{"formula": "CrBiScCuO₆", "sg": "Cm", "xc": "HSE06", "remark": "doubtful: the cell and its end members may not have kept one structure", "mixing enthalpy with respect to C2/m CuBi₂CrO₆ and C2/m CuSc₂CrO₆ [meV atom⁻¹]": 20.28}